Calculated properties

HSE06 predicts that the V_N–Fe_Ga complex in wurtzite gallium nitride (P6₃mc, #186) (charge +2, spin 2, about Cs symmetry, nucleus: Ga with 4 N at 1.94 to 1.97 Å, 3.03 Å from the atom with the most spin, mean of 2 alike) (remark: the isotropic part lacks core polarization) has a Fermi contact term for ⁶⁹Ga of 8.64 MHz and a b(⁶⁹Ga) (axial hf term, A∥ = a + 2b) of 1.08 MHz.

r2SCAN on HSE06 geometries predicts that a vacancy of P in zinc-blende GaP (F-43m) (charge +2, spin 1/2, about C3v symmetry, nucleus: Ga with 4 P at 2.35 to 2.39 Å, 3.66 Å from the atom with the most spin, mean of 3 alike) (remark: this charge is never the stable one; the isotropic part lacks core polarization; in a test radical the isotropic part was over 25% off the all-electron value) has a Fermi contact term for ⁶⁹Ga of 12.8 MHz and a b(⁶⁹Ga) (axial hf term, A∥ = a + 2b) of 1.60 MHz.

HSE06 gives the V_Ga defect in β-gallium oxide (charge -2, spin 1/2, on the Ga site with 4 O at a mean 1.84 Å, about Cs symmetry, nucleus: Ga with 6 O at 1.87 to 2.21 Å, part of the defect, 6.55 Å from the atom with the most spin) (remark: the state is in doubt; the isotropic part lacks core polarization) a Fermi contact term for ⁶⁹Ga of -0.58 MHz and a b(⁶⁹Ga) (axial hf term, A∥ = a + 2b) of 0.07 MHz.

PBEsol on HSE06 geometries gives Ga on As's site in zinc-blende GaAs (F-43m) (charge -1, spin 1/2, about C3v symmetry, nucleus: Ga with 3 As at 2.45 to 2.46 Å and 1 Ga at 2.55 Å, 2.55 Å from the atom with the most spin) (remark: the isotropic part lacks core polarization) a Fermi contact term for ⁶⁹Ga of 416 MHz and a b(⁶⁹Ga) (axial hf term, A∥ = a + 2b) of 49.3 MHz.

DD-PBE0 on HSE06 geometries gives the Pt_Ga defect in InGaZnO₄ (IGZO) (P2/m, #10) (Ga and Zn ordered in rows, charge +2, spin 1/2, about C1 symmetry, nucleus: Ga with 5 O at 1.85 to 2.17 Å, 3.45 Å from the atom with the most spin) (remark: the isotropic part lacks core polarization) a Fermi contact term for ⁶⁹Ga of 23.0 MHz and a b(⁶⁹Ga) (axial hf term, A∥ = a + 2b) of 7.14 MHz.